Computed values

1. Bi2CdO4 (bismuth cadmium oxide) (I4_1/amd): r2SCAN calculated Eg 3.32 eV
2. PmBi2PuO8 (promethium bismuth plutonium oxide) (C2/m): HSE06 (remark: 4f levels left out) calculated Eg 2.07 eV
3. C6H8CuN10O2 (P2_1/c): r2SCAN+rVV10 calculated Eg 1.59 eV
4. SmSbO4 (P2_1/c): HSE06 (remark: 4f levels left out) calculated Eg 4.24 eV
5. LiTlNpCl5 (lithium thallium neptunium chloride) (C2/c): HSE06 calculated Eg 3.79 eV
6. Pd8Au2Te (Immm): HSE06 calculated Eg 0.00 eV
7. Ca2FeN2 (calcium iron nitride) (C2/m): HSE06 calculated Eg 1.42 eV
8. Ni-Rh-Pd compound Ni2RhPd (P4/mmm): r2SCAN calculated Eg 0.00 eV
9. Ca7TaSi2N9 (P21/m): r2SCAN calculated Eg 2.54 eV
10. C18H13BrN2O2 (Pc): HSE06 calculated Eg 2.66 eV
11. Na2Cl3F6 (C2/c): r2SCAN calculated Eg 0.08 eV
12. C10H12N2O2 (P21): r2SCAN+rVV10 calculated Eg 2.21 eV
13. Zr2TiS6 (zirconium titanium sulfide) (C2/m): HSE06 calculated Eg 1.30 eV
14. RbAcAu2Sb2 (rubidium actinium gold antimonide) (P-3m1): HSE06 calculated Eg 0.00 eV
15. C24H28N2O6 (P-1): HSE06 calculated Eg 3.56 eV
16. Ba16Re6O37 (barium rhenium oxide) (C2/m): HSE06 calculated Eg 2.58 eV